DFT results

## aqueous-phase [CrF<sub>2</sub>(H<sub>2</sub>O)<sub>4</sub>]+, octahedral quartet, three unpaired electrons
B3LYP-D4/C-PCM with 12 explicit outer waters results
mean Cr–F bond distance: 1.897 Å
mean Cr–O(water) bond distance: 2.020 Å
number of solute–outer water hydrogen bonds with the solute as donor: 7
number of H-bonds accepted from outer-shell waters: 4